formula  symmetry  system  functional  result
niobium titanium tungsten nitride NbTi2W3N6  P3m1  at 2.5 GPa  r²SCAN  lattice constant a 2.864 Å; lattice constant c 16.91 Å; density 11.39 g/cm³; mean distance to the nearest neighbour 2.160 Å; shortest distance from Ti to its first shell of neighbours 2.122 Å; longest distance from Ti to its first shell of neighbours 2.125 Å
tungsten rhenium oxide W2ReO9  P-3m1  biaxial ε_∥ = +2.4%, (0001) plane  PBEsol  lattice constant a 5.496 Å; lattice constant c 6.381 Å; density 6.943 g/cm³; mean distance to the nearest neighbour 1.898 Å; shortest distance from O to its first shell of neighbours 1.892 Å; longest distance from O to its first shell of neighbours 1.931 Å
Zr3CN2  Immm  uniaxial [001] strain of +2%  PBEsol  lattice constant a 3.223 Å; lattice constant b 4.569 Å; lattice constant c 9.930 Å; density 7.124 g/cm³; mean distance to the nearest neighbour 2.284 Å; shortest distance from N to its first shell of neighbours 2.284 Å
HfZrS2Se2  Pm  uniaxial [010] strain of +2.4%  PBE+D3(BJ)  lattice constant a 5.879 Å; lattice constant b 3.766 Å; lattice constant c 6.323 Å; density 5.835 g/cm³; mean distance to the nearest neighbour 2.582 Å; shortest distance from Zr to its first shell of neighbours 2.551 Å